Simulation summary

PBEsol on HSE06 geometries predicts that Hf_La–V_O in A-La2O3 (charge 0, spin 1/2, on the O site with 4 La at a mean 2.39 Å, about Cs symmetry, nucleus: La with 7 O at 2.37 to 2.78 Å, 3.86 Å from the atom with the most spin) (remark: hardly checked against measurements for such a metal; this charge is never the stable one; the orbital term is left out, and may be large; the isotropic part lacks core polarization) has an isotropic ¹³⁹La hyperfine coupling a of -3.33 MHz and an axial ¹³⁹La hyperfine coupling b (A∥ = a + 2b) of 2.63 MHz.